crystal  space group  system  theory  remark  result
β-gallia  C2/m, no. 12  +3% uniaxial strain along [010], other dimensions held  PBEsol  -  elastic strain energy 9.188 meV atom⁻¹; uniaxial stress (tension positive) 8.862 GPa
Co1 Mn1 Sn4  I422, no. 97  +2.25% biaxial strain in the (110) plane, other dimensions held  MACE-MPA-0 (machine-learned potential)  -  elastic strain energy 10.62 meV atom⁻¹; mean in-plane stress (negative in compression) 3.639 GPa
Nb1 P1 Se1  Immm, no. 71  +2% uniaxial strain along [010]  PET-MAD-S 1.6 (machine-learned potential)  -  elastic strain energy 2.793 meV atom⁻¹; uniaxial stress (tension positive) 2.154 GPa
O6 Si2 Zr1  C222, no. 21  -4.5% biaxial strain in the (100) plane  PBEsol  -  elastic strain energy 30.00 meV atom⁻¹; mean in-plane stress (negative in compression) -5.872 GPa
Bi1 Na1 O2  C2/c, no. 15  -1.5% uniaxial strain along [001]  MACE-MPA-0 (machine-learned potential)  -  elastic strain energy 1.246 meV atom⁻¹; uniaxial stress (tension positive) -1.684 GPa
hafnium zirconate  Pc, no. 7  +0.5% uniaxial strain along [100]  PBE  -  elastic strain energy 0.224 meV atom⁻¹; uniaxial stress (tension positive) 1.135 GPa
Pt1 Sr1 Zn1  Ima2, no. 46  +1.6% biaxial strain in the (001) plane, other dimensions held  SevenNet-l3i5 (machine-learned potential)  -  elastic strain energy 4.681 meV atom⁻¹; mean in-plane stress (negative in compression) 1.990 GPa
zinc-blende ZnS  F-43m  +2% uniaxial strain along [111]  PET-MAD-S 1.6 (machine-learned potential)  -  elastic strain energy 2.800 meV atom⁻¹; uniaxial stress (tension positive) 2.318 GPa
Al3 As3 Ga2 P2  Imm2, no. 44  -3% biaxial strain in the (100) plane, other dimensions held  GFN1-xTB (tight binding)  -  elastic strain energy 21.00 meV atom⁻¹; mean in-plane stress (negative in compression) -5.423 GPa
Ge2 Ni1 Pt5 Si2  Cm, no. 8  -1% biaxial strain in the (001) plane  PBEsol  doubtful: it includes the strain energy of another functional's geometry  elastic strain energy 6.195 meV atom⁻¹
CdZn4Se5  I-4m2  +2.4% biaxial strain in the (001) plane, other dimensions held  Stillinger-Weber (force field)  -  elastic strain energy 12.46 meV atom⁻¹; mean in-plane stress (negative in compression) 3.409 GPa
SnSSe  -  sheet, +1.6% biaxial strain in its plane  PET-MAD-S 1.6 (machine-learned potential)  -  elastic strain energy 5.791 meV atom⁻¹; average in-plane stress (tensile positive) 1.377 N/m
4H-carborundum  P63mc, no. 186  +1% biaxial strain in the (10-10) plane, other dimensions held  MACE-MPA-0 (machine-learned potential)  -  elastic strain energy 3.620 meV atom⁻¹; mean in-plane stress (negative in compression) 5.371 GPa
Ge3Si5  Cm  -0.75% uniaxial strain along [100]  GFN1-xTB (tight binding)  -  elastic strain energy 0.511 meV atom⁻¹; uniaxial stress (tension positive) -0.956 GPa
cubic barium tin oxide  -  -1% uniaxial strain along [001]  PBE+SOC  -  elastic strain energy 1.107 meV atom⁻¹; uniaxial stress (tension positive) -2.297 GPa
C1 Mg2 Na2 S1  P4mm, no. 99  -1.5% biaxial strain in the (001) plane  PBEsol  -  elastic strain energy 2.511 meV atom⁻¹; mean in-plane stress (negative in compression) -1.505 GPa
Ta2Nb3C5  Immm  +1.5% uniaxial strain along [100], other dimensions held  PET-OMAD-S (machine-learned potential)  -  elastic strain energy 3.492 meV atom⁻¹; uniaxial stress (tension positive) 6.677 GPa
Al1 Ga5 P6  Pm, no. 6  +3% biaxial strain in the (001) plane, other dimensions held  PET-OMat-S (machine-learned potential)  -  elastic strain energy 21.08 meV atom⁻¹; mean in-plane stress (negative in compression) 5.034 GPa
N3 P1 W1  Amm2, no. 38  +2% biaxial strain in the (010) plane, other dimensions held  PBEsol  -  elastic strain energy 17.59 meV atom⁻¹; mean in-plane stress (negative in compression) 10.39 GPa
Ba2SrSn3O9  P4/mmm  +3% biaxial strain in the (001) plane  PET-MAD-S 1.6+D3(BJ) (machine-learned potential)  -  elastic strain energy 24.44 meV atom⁻¹; mean in-plane stress (negative in compression) 8.881 GPa
Ta1 W2  Fmmm, no. 69  +1.5% biaxial strain in the (001) plane, other dimensions held  EAM (force field)  -  elastic strain energy 13.63 meV atom⁻¹; mean in-plane stress (negative in compression) 8.511 GPa
2H-tin(IV) sulfide  -  -0.5% uniaxial strain along [1-100]  r²SCAN+D3(BJ)  -  elastic strain energy 0.239 meV atom⁻¹; uniaxial stress (tension positive) -0.637 GPa
Ge2 Hf1 Si2 V2 Zr1  Pmm2, no. 25  -2.25% uniaxial strain along [001]  PET-OMAD-S (machine-learned potential)  -  elastic strain energy 2.788 meV atom⁻¹; uniaxial stress (tension positive) -2.607 GPa
CdZnO2  R3m  -1.5% biaxial strain in the (10-10) plane  PET-MAD-S 1.6 (machine-learned potential)  -  elastic strain energy 2.783 meV atom⁻¹; mean in-plane stress (negative in compression) -2.132 GPa
Co1 Te2 Zn1  P3m1, no. 156  +0.75% biaxial strain in the (11-20) plane  MACE-MPA-0 (machine-learned potential)  -  elastic strain energy 0.638 meV atom⁻¹; mean in-plane stress (negative in compression) 0.512 GPa
GeSi2N4  Cc  +0.5% biaxial strain in the (010) plane  PET-OMAD-S (machine-learned potential)  -  elastic strain energy 0.727 meV atom⁻¹; mean in-plane stress (negative in compression) 2.339 GPa
Co2 Ge1 Si1  P21, no. 4  +0.75% uniaxial strain along [100]  PBEsol  -  elastic strain energy 0.470 meV atom⁻¹; uniaxial stress (tension positive) 1.826 GPa
C1 Si5  I-4m2, no. 119  +1.5% shear strain between [100] and [001]  PET-OMat-S (machine-learned potential)  -  elastic strain energy 1.027 meV atom⁻¹; τ 1.271 GPa
wurtzite InP  P63mc  +2.25% shear strain between [11-20] and [1-100]  GFN1-xTB (tight binding)  -  elastic strain energy 1.092 meV atom⁻¹; τ 0.585 GPa
B3 C1 Cr3 V1  Amm2, no. 38  -1.6% biaxial strain in the (001) plane  MACE-MPA-0 (machine-learned potential)  -  elastic strain energy 9.273 meV atom⁻¹; mean in-plane stress (negative in compression) -11.60 GPa
Mg2 O3 Zn1  P-3m1, no. 164  -1% biaxial strain in the (0001) plane  LDA  -  elastic strain energy 2.416 meV atom⁻¹; mean in-plane stress (negative in compression) -4.171 GPa
Al1 Ga1 N6 Sc4  P4/nmm, no. 129  +1.5% biaxial strain in the (100) plane  PBEsol  -  elastic strain energy 6.919 meV atom⁻¹; mean in-plane stress (negative in compression) 7.058 GPa